r2SCAN gives Sc₆PdGa₂ intermetallic in Immm, No. 71 an E_form of -0.53 eV atom⁻¹. r2SCAN predicts that Mg₃Pd₄Au intermetallic in Pmmm, No. 47 has an E_form of -0.64 eV atom⁻¹. r2SCAN predicts that Sc₂IrZn intermetallic in P4/mmm, No. 123 has an E_form of -0.78 eV atom⁻¹. r2SCAN+U predicts that the calcium manganese zirconium oxide Ca₂MnZrO₆ in P2₁/c, No. 14 has an E_form of -3.12 eV atom⁻¹. r2SCAN+rVV10 gives the cesium copper zirconium sulfide Cs₂Cu₂ZrS₄ in C222, No. 21 an E_form of -1.27 eV atom⁻¹. r2SCAN+U predicts that ZnNi₃(P₂O₇)₂ in P2₁/c, No. 14 has an E_form of -2.10 eV atom⁻¹. r2SCAN+rVV10 predicts that C3H16N2O8P2 in C2/c has an E_form of -1.01 eV atom⁻¹. r2SCAN predicts that Mg₄P₂O in I4/mmm, No. 139 has an E_form of -1.34 eV atom⁻¹. r2SCAN predicts that DyHfF7 in P21 has an E_form of -4.27 eV atom⁻¹. r2SCAN predicts that Mg₄Pd₅Sn₄ intermetallic in R3m, No. 160 has an E_form of -0.60 eV atom⁻¹. r2SCAN+rVV10 predicts that the sodium calcium gallium chloride NaCa₂GaCl₆ in R3, No. 146 has an E_form of -2.24 eV atom⁻¹. r2SCAN gives MnAu₄ intermetallic in I4/mmm, No. 139 an E_form of -0.14 eV atom⁻¹. r2SCAN+rVV10 gives C₂H₅CuINS in P31c, No. 159 an E_form of -0.21 eV atom⁻¹. r2SCAN+rVV10 gives the francium osmium oxide Fr₂OsO₃ in P6₃/mmc, No. 194 an E_form of -1.39 eV atom⁻¹. r2SCAN+rVV10 gives Ba₃Ce₂ThBi₆ intermetallic in C2/m, No. 12 an E_form of -1.04 eV atom⁻¹. r2SCAN predicts that MgCo₆As₂P₂ in Amm2, No. 38 has an E_form of -0.37 eV atom⁻¹.